Ge3As2Te6 [R-3m], (0001) surface / r2SCAN+rVV10 / semilocal electron affinity 4.27 eV / semilocal ionisation energy 4.47 eV
Ca2HgZnTe4 [#121] / DD-r2SCANH with spin-orbit coupling / calculated band gap 1.8 eV
Sr2La2O5 [#64], (110) slab / r2SCAN meta-GGA / adsorption energy of NH3 on a metal or metalloid ion -0.78 eV
Sc5Sb4Se [I4/m], (310) surface / r2SCAN+rVV10 / work function 4.0 eV